Computed values

formula	system	functional	remark	result
hydroxylated α-cristobalite SiO₂(101) with 4.9 single silanols per nm²	reaction O-AlMe(OiPr)* + O3 → O-AlMe(OCMe2-OOOH)* (oxidant's insertion; following O-H* + AlMe2(OiPr) → O-AlMe(OiPr)* + CH4; the grafted Al is bonded to one O and one OH of the surface), in-plane supercell area 1.63 nm²	RPBE//r2SCAN+rVV10	not checked against measurements	adsorption energy before reaction (negative if bound) 0.08 eV; reaction energy (from the separated reactants to the product, at the best site found) -1.50 eV
clean Si(001)-(2×1) modelled with a four-dimer supercell	reaction SiH2Cl2(g) → SiHCl2* + H* (dissociative adsorption) at the two atoms of one dimer (bare Si and bare Si), in-plane supercell area 1.18 nm²	HSE06-D3(BJ)//r2SCAN+rVV10	not checked against measurements	adsorption energy before reaction (negative if bound) -0.59 eV; reaction energy (from the separated reactants to the product) -2.61 eV
otherwise H-covered Si(001)-2×1 with rebonded SB steps	reaction SiHCl3(g) → SiHCl2* + Cl* (dissociative adsorption; SiHCl2 goes to the Ge atom and Cl to the Si atom) at two neighbouring rebonded atoms at a step's foot (bare Si and bare Ge), 4.73 nm² cell	RPBE//r2SCAN+rVV10	not checked against measurements	adsorption energy before reaction (negative if bound) 0.26 eV; reaction energy (from the separated reactants to the product) -1.60 eV